Simulation summary

triclinic CuSe4S2Br2 (P-1, triclinic); r²SCAN+rVV10; net moment 0.00 μB/atom
AlMoO3(PO4) (P21); r²SCAN+rVV10; net moment 0.00 μB/atom
triclinic Ca3NbO5 (P1, triclinic); r2SCAN meta-GGA; net moment 0.00 μB/atom
zinc-blende CdTe; HSE06+D3; net moment 0.00 μB/atom
monoclinic GeMoSe5 (Pc, monoclinic); r²SCAN+rVV10; net moment 0.00 μB/atom
tetragonal Ca4SiO2 (P4/nmm, tetragonal); r2SCAN meta-GGA; net moment 0.00 μB/atom
WFe2CoP2 (Pmn21); revTPSS; net moment 0.25 μB/atom
orthorhombic DyMn8Si (Cmcm, orthorhombic); r2SCAN meta-GGA (remark: 4f moments left out); net moment 0.00 μB/atom
trigonal CaNiMoO6 (P312, trigonal); r²SCAN+U; net moment 0.00 μB/atom
cubic La12Fe6Sn (Im-3, cubic); DFT (PBEsol); net moment 0.10 μB/atom
orthorhombic Cr5B2 (Cmmm, orthorhombic); r2SCAN meta-GGA; net moment 0.06 μB/atom
monoclinic Ti4O3N2 (C2/m, monoclinic); r2SCAN meta-GGA; net moment 0.00 μB/atom